Q: What does r2SCAN+SOC give for Cs2RbCa2F7 (space group I4/mmm)?
A: The valence spin splitting is 0.00 meV, the valence spin splitting coefficient α is 0.00 eV Å, the conduction spin splitting is 0.00 meV and the conduction spin splitting coefficient α is 0.00 eV Å.